At the HSE06 on r2SCAN geometries level, an O atom (bonded to 2 In and 1 Zn; to 2 In, 1 Ga and 1 Zn without the defect; 1.54 Å from the defect) at interstitial H (charge -1; as a hydroxyl; nearest metals Ga at 2.4 Å, Ga at 2.4 Å, Zn at 2.5 Å, In at 3.1 Å and In at 3.2 Å) in amorphous InGaZnO4 quenched at 3 K/ps (remark: such values missed their lab check; a learned potential made the glass; metals trap two of the electrons, and in HSE06 such forms are almost never as stable as charge +1; includes a lasting rearrangement of the glass) shows an electric quadrupole coupling constant C_Q of the O-17 nucleus of -2.59 MHz.